## aqueous conversion of [Fe(C6H5N3)(H2O)5]²⁺ (octahedral, quintet, ligand bound by 1 ring N, protonated at ring N) to [Fe(C6H5N3)(H2O)4]²⁺ (trigonal bipyramidal, quintet, ligand bound by 1 ring N, protonated at ring N), balanced by liquid water; ligand, in any protonation state: benzotriazole
PBE0-D3(BJ)/SMD//B3LYP-D4 with no outer waters results
remark: not checked against measurements
standard-state Gibbs free energy change (25 °C): 12.7 kJ mol⁻¹

## ligand-elimination step Rh(CH2CHCH2)* + O* → Rh* + CH2CH(CH2)O* on Rh(211)
optB88-vdW//rev-vdW-DF2 results
remark: this method puts whole depositions too far uphill
reaction energy with each species adsorbed separately: 1.25 eV

## baddeleyite-type HfO2, complex of indium at the hafnium position and a vacancy on the oxygen sublattice (In_Hf–V_O), charge -2, spin 1/2, on the O site with 3 Hf at a mean 2.08 Å, about C1 symmetry, nucleus: Hf with 7 O at 2.04 to 2.26 Å, 3.57 Å from the atom with the most spin
DD-PBE0 on HSE06 geometries results
remark: hardly checked against measurements for such a metal; the orbital term is left out, and may be large; the isotropic part lacks core polarization
A_iso(¹⁷⁷Hf): 10.2 MHz
axial part (A∥ − A_iso)/2 of the ¹⁷⁷Hf hyperfine tensor: -0.34 MHz

## the reaction AlBrCl2* → AlBrCl* + Cl* on Al-terminated Al3Ti(110)
harmonic transition-state theory on optB88-vdW//rev-vdW-DF2 results
remark: the same calculation in rev-vdW-DF2 missed its lab check on barriers
base-10 logarithm of the forward reaction rate constant in s⁻¹ at 200 °C: 10.3
base-10 logarithm of the forward reaction rate constant in s⁻¹ at 300 °C: 10.8
base-10 logarithm of the forward reaction rate constant in s⁻¹ at 400 °C: 11.1
log10 of the reverse rate constant in s⁻¹ at 300 °C, per site at unit coverages: 11.9
log10 of the reactive sticking probability at 300 °C: 0.0

## gas-phase reaction ZrCl3(NiPr2) → ZrHCl3 + iPrN=CMe2
transition-state theory on ωB97M-V//PBE0-D3(BJ) results
remark: not checked against measurements; the saddle lies below the separated products
log10 k∞ (s⁻¹) at 200 °C: -5.0
log10 k∞ (s⁻¹) at 300 °C: -1.8
log10 k∞ (s⁻¹) at 400 °C: 0.5

## Al on Se's site in free-standing monolayer 2H-WSe2
rev-vdW-DF2 results
remark: not checked against measurements
formation energy when neutral (from fcc Al and solid Se): 3.61 eV

## InP (F-43m), under a constant hydrostatic pressure of 4 GPa, in tension along [111], other stresses relaxed, stress and strain counted from the hydrostatic state
DFT-r2SCAN results
remark: past the first instability in r2SCAN
enthalpy change ΔH at a tensile strain of 17.5%: 248.2 meV/atom
enthalpy change ΔH at a tensile strain of 20%: 310.7 meV/atom
enthalpy change ΔH at a tensile strain of 22.5%: 373.2 meV/atom

## initially bare CoSi2(111), ending in a Si-Co-Si trilayer, after adsorbing 24.6 F per nm², reaction F(g) → F(surface), 1.10 nm² cell
r2SCAN+rVV10 results
remark: not checked against measurements; a rebuilt layer, which a real surface needn't reach
cumulative average reaction energy up to this coverage, starting from zero: -4.95 eV